First-principles data

Task: estimate the r2SCAN0 result for Ba₂CuScO₄ [P4/mmm] (remark: without LO-TO splitting).
Answer: highest optical phonon frequency at Γ 694 cm^-1

Q: What does r2SCAN give for the (211) surface of Cd2SiO5 [Imm2] (remark: may be polar)?
A: The γ_surf is 0.9 J/m2.

Q: What does r2SCAN give for the (100) surface of Zr5Ni4Al [P4/m] (no spin)?
A: The γ_surf is 2.1 J/m2.

Q: What does r2SCAN with independent particles and HSE06's gap, at 589 nm give for BiMg2O2(AsO4) [Cmcm]?
A: The optical birefringence at λ = 589 nm (provided ħω is below the direct bandgap) is 0.080 and the refractive index at 589 nm (for photon energies below the direct gap) is 1.89.

Q: What does r2SCAN give for KY₂CuS₄ [Cmcm]?
A: The enthalpy of formation is -1.9 eV per atom.

Task: estimate the r2SCAN result for WPt12 [Im-3].
Answer: cell volume per atom 16 Å3/atom

Q: What does r2SCAN+U give for rhombohedral CdSnO₃?
A: The B_0 is 152 GPa.
In experiments on CdSnO3 (phase not stated), the bulk modulus is 185 GPa.

Task: estimate the r2SCAN result for Ruddlesden–Popper K₂La₂Ti₃O₁₀.
Answer: B_0 116 GPa

Task: estimate the r2SCAN result for Sr₂RhHfO₆ [P2₁/c].
Answer: site magnetic moment (max.) 0.50 μB, magnetisation μ_0M 0.09 T and energy change from FM to the most stable non-FM ordering 23 meV per magnetic atom

Q: What does r2SCAN give for the (100) face of BaSrPb₂O₆ [Fm-3m] (remark: perhaps lowered by a distortion)?
A: The γ_surf is 0.8 J/m2.

Q: What does r2SCAN give for MnCoSn₄ [I4/m]?
A: The enthalpy of formation is 0.1 eV per atom.

Q: What does r2SCAN give for Li₂GeSe₃ [Cmc2₁]?
A: The B_0 is 31 GPa.